Computed values

| Formula | Symmetry | System | Theory | Surface formation energy [J/m2] | experiment |
|---|---|---|---|---|---|
| trigonal ordered CdS0.5Se0.5(11-20) surface | P3m1 | 4.2 Å film | r2SCAN | 0.32 | - |
| bcc iron(001) surface | - | 4.2 Å film | PBE | 2.48 | Fe (δ, Im-3m): mean surface energy = 2.08 J/m² (polycrystal) |